{"compound": "amorphous Ga-Zn-O with Ga:Zn = 1:2", "system": "Zn atom (bonded to 4 O; 3.75 Å from the defect) at an O vacancy holding one H (charge +1; as H on metal; the missing O was bonded to 1 Ga and 2 Zn; nearest metals Ga at 1.7 Å, Zn at 1.9 Å, Zn at 3.3 Å, Zn at 3.3 Å and Ga at 3.3 Å)", "method": "LAK on r2SCAN geometries", "remark": "such values missed their lab check; a learned potential made the glass", "QCC C_Q for Zn-67 [MHz]": 30.5}
{"compound": "amorphous HfO2 with 6.7 OH per nm², then modified (added HCl: 5.0 per nm²)", "system": "recoil ejection of HfCl2 from the surface, kick along the outward normal to the group HfCl2 as a whole, which has 4 Hf-O and 1 Hf-Cl bonds to the surface and whose Hf lies 1.85 Å below the highest atom, 1.19 nm² cell at 0 K", "method": "r2SCAN", "remark": "not checked against measurements; a learned potential made the glass", "unrelaxed removal energy of neutral HfCl2 (all atoms fixed) [eV]": 16.00}
{"compound": "zinc-blende ZnSe", "space_group": "F-43m", "system": "Fe on Zn's site, net spin 5 μB at charge +1 and 4 μB at charge 0", "method": "HISS", "remark": "this method missed its lab check", "trap level Et − Ev (+/0) [eV]": 0.09, "trap depth Ec − Et (+/0) [eV]": 2.77, "expt.": "ZnSe (F-43m): defect level above the valence band = 1.25 eV (for Fe, donor (0/+), substitutional on cation site), defect level above the valence band = 1.25 eV (for Fe, single donor (0/+))"}
{"compound": "4H-SiC", "system": "Si-site Zn (ZnSi), 4H polytype, hexagonal (h) Si site, charge -1, 1 unpaired electron, no free-carrier scattering, 1e20 defects/cm³, averaged over directions", "method": "PBEsol (partly with r2SCAN force constants) + T-matrix and Boltzmann transport", "remark": "the same calculation in r2SCAN missed its lab check on dopants that give free carriers; the defect's scattering is probably a little low; leaves out scattering by the defect's spin or reorientation; rough, as its electronic state depends on the k-points; sensitive to a small gap between the defect's levels", "κL at 200 K [W/(m K)]": 279, "κL at 400 K [W/(m K)]": 123, "κL at 600 K [W/(m K)]": 84.9}
{"compound": "diamond cubic Si", "space_group": "Fd-3m", "system": "Ge on Si's site next to interstitial Si, net spin 0 μB at charge +2 and 1 μB at charge +1", "method": "DD-r2SCAN + one-dimensional multiphonon theory with HSE06 coupling", "remark": "one charge is never the lowest (negative U); the carrier changes its orbital on the way; such values missed their lab check badly, and real capture can be far faster", "direct multiphonon hole capture cross-section at 300 K, charge state +1 [cm²]": 9.6e-18}
{"compound": "alpha-TeO2", "system": "Te-site Ir (IrTe)", "method": "r2SCAN with HSE06 band edges", "remark": "such peaks were too low in GaN", "peak emission energy Eem for electron capture at charge 0 (if radiative) [eV]": 1.44}
{"compound": "(2×2)-O/Ru(0001) (0.25 ML, hcp hollow)", "system": "C atom (bonded to 3 H and C; C-C 1.51 Å) of intact adsorbed Hf(NEtMe)4, coverage 0.57 per nm²", "method": "r2SCAN+rVV10", "shortest C–H bond length [Å]": 1.09, "longest C–H bond [Å]": 1.13, "height relative to the topmost heavy atom of the surface before adsorption [Å]": 1.5}
{"compound": "titanium atom replacing molybdenum next to a missing tellurium atom in a free-standing 2H-MoTe2 monolayer", "method": "r2SCAN+rVV10", "remark": "such values missed their lab check", "trap level Et − Ev (2+/+) [eV]": -0.55, "trap depth Ec − Et (2+/+) [eV]": 1.72, "(+2/+1) charge transition level relative to the vacuum level [eV]": -5.62, "trap level Et − Ev (+/0) [eV]": 0.12, "trap depth Ec − Et (+/0) [eV]": 1.06}
{"compound": "amorphous In-Ga-Zn oxide (In:Ga:Zn = 1:3:2)", "system": "O atom (bonded to 1 In, 1 Ga and 1 Zn at 1.83 to 2.24 Å), defect-free, quenched sample 8", "method": "r2SCAN", "remark": "such values missed their lab check; a learned potential made the glass", "¹⁷O QCC (C_Q) [MHz]": -5.19, "ηQ": 0.86}
{"compound": "rhodium replacing one silicon atom in the outermost layer of the (0001) surface of Ti5Si3 terminated by silicon and titanium", "method": "RPBE on rescaled rev-vdW-DF2 geometries", "remark": "the same calculation in rev-vdW-DF2 missed its lab check on pure metals", "substitution energy of Rh for Si relative to bulk Rh and bulk Si [eV]": 0.59, "ΔE_seg (this site minus the equivalent site at 5.1 Å depth) [eV]": -0.48}
{"compound": "splitting of Mo(PF3)6* into Mo(PF3)5* and PF3* on the (110) face of molybdenum with preadsorbed nitrogen at 4.6 × 10¹⁴ cm⁻²", "system": "1.75 nm² cell", "method": "optB88-vdW//rev-vdW-DF2", "remark": "the same calculation in rev-vdW-DF2 missed its lab check on clean surfaces' barriers; the layer rearranges into a higher form than its reference, and a lower one may exist; an adsorbed state may be short-lived; the search may have missed a lower arrangement of the layer; only an estimate, as no saddle converged", "reverse activation energy relative to the separately adsorbed products [eV]": 3.84}
{"compound": "amorphous In-Ga-O with In:Ga = 1:5", "system": "Ga atom (bonded to 4 O; 3.32 Å from the defect) at interstitial H (charge +1; as a hydroxyl; nearest metals Ga at 2.4 Å, Ga at 2.5 Å, In at 2.5 Å, Ga at 2.7 Å and Ga at 3.3 Å)", "method": "r2SCAN", "remark": "not checked against measurements; a learned potential made the glass; without the cell's charged background, about 0.2 eV higher per unit of positive charge; with the core hole its sign may differ", "initial-state Ga 1s core-level shift (CLS) from the mean Ga binding energy in the defect-free film [eV]": 0.16, "initial-state Ga 1s core-level binding energy shift relative to the same atom in the defect-free structure [eV]": -0.05}
{"compound": "the aqueous cleavage of the Ge-Si bond of GeH2(SiH3)-SiH3 (a cluster model of SiGe) by F⁻", "system": "1 further explicit water, etchant at 1 mol/L, direct path with no adduct", "method": "ωB97M-V/SMD//B3LYP-D4", "remark": "this method missed its lab check; with so few waters the separated reactants lie too high, so the etchant seems too reactive", "electronic energy of the pre-reaction complex with respect to the separated reactants [kJ/mol]": -10.0, "electronic energy of the first transition state relative to the separated reactants (Ge-F forms, Ge-O forms and Ge-Si breaks) [kJ/mol]": 91.1, "ΔE_elec of the intermediate (bond ruptured, new substituent on the central atom) relative to infinitely separated reactants [kJ/mol]": 83.9, "electronic energy change from the isolated reactants to transition state 2 (hydrogen transfer) [kJ/mol]": 103.9, "electronic energy of the product complex relative to the isolated reactants [kJ/mol]": -4.4}
{"compound": "WC", "space_group": "P-6m2", "system": "vacancy-mediated migration of Cr, on W's site, paired with a vacancy of W", "method": "PBEsol on r2SCAN geometries", "remark": "not checked against measurements", "vacancy–solute binding energy, positive for attraction [eV]": 0.06}
{"compound": "wurtzite Al0.75Sc0.25N with Si on 6.25% of the cation sites and compensating vacancies on 2.08% of the cation sites", "system": "(0001) film at -1% biaxial strain, one quasi-random Al32Sc12Si3N48 cell, lowest unconstrained path found for polarization reversal in 48 formula units", "method": "LDA", "remark": "not checked against measurements", "switching barrier Eb [meV per formula unit]": 74.3}
{"compound": "substitutional Cl at the O site in amorphous InGaZnO4", "system": "at an O site originally bonded to Ga at 1.82 Å, Zn at 2.01 Å, In at 2.11 Å", "method": "HSE06 (relaxed in HSE06)", "remark": "a learned potential made the glass; not checked against measurements; one site in one model", "Fermi level, counted upwards from the conduction band minimum, at which the ion takes two electrons and parts into a neutral O vacancy and a distant ion (charge +1) [eV]": 0.35}